CdLu6SiZn4 (space group Cmmm, orthorhombic); r2SCAN+SOC; density of states within about 0.4 eV of the Fermi level: 0.543 states/eV per atom
Cu3AsS4 (space group Amm2); LDA; density of states within about 0.4 eV of the Fermi level: 0.510 states/eV per atom